Computed values

## α-GaN, complex of Mn replacing Ga and interstitial N (Mn_Ga–N_i), charge 0, spin 5/2, about C1 symmetry, nucleus: Ga with 4 N at 1.85 to 1.92 Å, 3.62 Å from the atom with the most spin
r2SCAN on HSE06 geometries results
remark: a state with opposed spins is lower; not HSE06's ground state
nuclear quadrupole coupling constant (NQCC) of gallium-69: 23.2 MHz
Voronoi atomic spin population ρ: -0.011 electrons

## the reaction AlH(CH3)2Cl* → AlH(CH3)Cl* + CH3* on Al-terminated Ni2Al3(10-11)
rev-vdW-DF2 results
remark: this method missed its lab check
forward activation barrier from the adsorbed reactant: 0.29 eV